compound; symmetry; case; functional; result
GaSc₃O; P6₃/mmc, hexagonal; -; HSE06; density of states within about 0.2 eV of the Fermi level 0.793 states/eV per atom
CuZr2; C2/m; -; r2SCAN; density of states within about 0.2 eV of the Fermi level 0.934 states/eV per atom
InCoSi; P2₁/m, monoclinic; under biaxial strain of +3% in the (010) plane, other dimensions fixed; HSE06; "density of states within about 0.2 eV of the Fermi level 0.422 states/eV per atom; energy relative to the unstrained cell 23.93 meV/atom; mean in-plane stress, positive in tension 7.743 GPa"
VZr₂B₄; Immm, orthorhombic; -; SOGGA; density of states within about 0.2 eV of the Fermi level 0.414 states/eV per atom